First-principles data

r2SCAN+rVV10 gives the band of the Si-O stretch of O bonded to Al and Si (mixed with the Al-O stretch of O bonded to Al and Si; one mode per cell) at the reacting site before the step Al-O-H* + Hf(NMe2)4 → Al-O-Hf(NMe2)3* + HNMe2 (earlier: AlMe3 monomer binds at O-H and loses Me as CH4, then H2O replaces the grafted group's Me with OH, releasing CH4 (twice)) on SiO2(101) (α-cristobalite, 4.9 single silanols/nm²) (cell area 1.6 nm²) (remark: such values missed their lab check in r2SCAN+rVV10) a wave number (harmonic) of 1114 cm⁻¹ and a harmonic band position after H → D exchange of 1121 cm⁻¹.

DFT-PBEsol gives the band of the O-H stretch of hydrogen-bonded OH bonded to two Zn (one mode per cell) at the reacting site after the step O-H* + O-ZnEt* → (O)2Zn* + C2H6 (earlier: ZnEt2 binds at O-H and loses Et as C2H6) on amorphous InGaZnO4 with 6.9 OH/nm² (cell area 1.2 nm²) (remark: such values missed their lab check in r2SCAN+rVV10; one small patch, and a learned potential made the glass; the product may have lower forms) a wave number (harmonic) of 3425 cm⁻¹.

DFT-PBEsol gives the band of the rock of NH2 bonded to Si (mixed with the Si-N stretch of NH2 bonded to Si; motion of the slab's own bonds; the lower in wavenumber of 2 such; one mode per cell) at the reacting site after the step N-H* + HfBr4 → N-HfBr3* + HBr on (0001) surface of β-Si3N4 bearing 6.0 NH2 and 6.0 NH per square nanometer (cell area 1.5 nm²) (remark: such values missed their lab check in r2SCAN+rVV10; the product may have lower forms; less sure, as it couples to atoms that were held) a wave number (harmonic) of 801 cm⁻¹.